crystal, system, theory, remark, result
Ge(100)-(2×1) surface made up of H–Ge–Ge–OH dimers with all OH groups on one side of the row, "band of the Ge-O stretch of OH bonded to Ge (2 modes per cell) at the reacting site before the step O-H* + HfCl4 → O-HfCl3* + HCl, 1.3 nm² surface cell", rev-vdW-DF2, not checked against measurements, "infrared intensity (per cell, field normal to the surface) 54 km/mol"
bare (100)-oriented silicon surface with asymmetric dimers in a primitive (2×2) pattern, "surface Si atom (bonded to 3 Si, and to Al of the adsorbate; 0.3 Å below the adsorbate-free surface's top heavy atom) beside reacted AlMeCl2 (split into AlCl2 (on Si) and CH3 (on Si)), θ = 0.85 nm⁻²", r²SCAN+rVV10, other products may be lower, shortest bond length Si-Si 2.35 Å; longest bond length Si-Si 2.42 Å; bond length Si-Al (to the adsorbate) 2.39 Å
an O vacancy in amorphous InGaZnO4, mean over O sites bonded to 1 In + 2 Ga + 1 Zn, DFT (r2SCAN), a learned potential made the glass; not checked against measurements, energy relative to the average O site (charge +2) -0.11 eV
reaction Al(CH3CH(CH2)CH3)I2* → AlI2* + CH3CH(CH2)CH3* on Al/Sc-terminated Al3Sc(111), -, harmonic transition-state theory on RPBE//rev-vdW-DF2, -, "log10 of the forward rate constant in s⁻¹ (200 °C) 0.1; log10 of the forward rate constant in s⁻¹ (300 °C) 2.3; log10 of the forward rate constant in s⁻¹ (400 °C) 3.8; log10 of the backward rate constant in s⁻¹ (300 °C, per site at unit coverages) 7.1; log10 of the reaction probability per collision from the gas (300 °C) -7.8"
breaking of the silicon–silicon bond in Si(SiH3)(SnH3)(OH)-SiH3 (a molecular model of SiGeSn) by the HF2⁻ ion in water, "3 extra explicit H2O, [etchant] = 1 M, associative pathway", LC-ωPBE-D3(BJ)/SMD//B3LYP-D4, "this method missed its lab check; B3LYP-D4 and ωB97M-V disagree, so the saddle may be misplaced", "Gibbs energy barrier at 25 °C (largest rise from the reactants or any minimum reached first) 105.5 kJ/mol; log10 of the Eyring rate per bond in s⁻¹ (25 °C, 1 mol/L of etchant) -5.7"
Al3Sc(111)/N-terminated TiN(111) coincidence interface with an interstitial F atom, "one solute per 0.87 nm² of interface, lattice-matched at 1:4 surface cells with a 0° twist, mismatch strain of -3.4% and -3.4% taken up by TiN", DFT-PBEsol, "the same calculation in r2SCAN missed its lab check; an idealized interface, with no sites tried inside the TiN; the fracture surfaces are metastable; the conductor would break within itself first", Rice-Wang change in the work of separation per solute atom (negative if embrittling) (solute on the Al3Sc fracture surface) -1.46 eV
bare α-Al2O3(0001), "I atom (bonded to Hf) of intact adsorbed HfI4, coverage 0.73 per nm²", HSE06 ΔSCF on r²SCAN+rVV10 geometries, "its lab check passed, but had no case like this; at best metastable, as a reacted form is lower", "core-level I 3d5/2 binding energy (from the vacuum level of the adsorbate-free surface, calibrated to one measured line) 623.87 eV"
OH/Mo(321), supercell area of 1.11 nm², rev-vdW-DF2, -, "mean formation energy per adsorbate (0.9 per nm², against H2O(g) and H2(g)) -1.81 eV; mean formation energy per adsorbate (3.6 per nm², against H2O(g) and H2(g)) -1.79 eV; mean formation energy per adsorbate (5.4 per nm², against H2O(g) and H2(g)) -1.74 eV; mean formation energy per adsorbate (7.2 per nm², against H2O(g) and H2(g)) -1.63 eV; mean formation energy per adsorbate (9.0 per nm², against H2O(g) and H2(g)) -1.54 eV; mean formation energy per adsorbate (10.8 per nm², against H2O(g) and H2(g)) -1.44 eV"